First-principles data

r²SCAN predicts that orthorhombic Al2PSb (Pmn2_1) has a calculated bandgap of 0.80 eV.
PET-OMAD-S (machine-learned potential) predicts that tetragonal C4N2Ta3Ti3 (P4mm) has an elastic constant C44 of 121.5 GPa, a Poisson's ratio (Voigt–Reuss–Hill average) of 0.259, an aggregate compressional wave velocity VP of 6.958 km s⁻¹, an aggregate shear-wave velocity VS of 3.967 km s⁻¹ and a ΘD (elastic) of 603.6 K.
GGA-PBEsol predicts that rhombohedral Al4InN4Sb (R3m) has a lowest optical phonon frequency at Γ (imaginary shown as negative) of 29.12 cm^-1.
GGA-PBEsol gives Pb2CuZnO4 (P4/mmm) (remark: without LO-TO splitting) a top zone-centre optical mode of 742 cm^-1.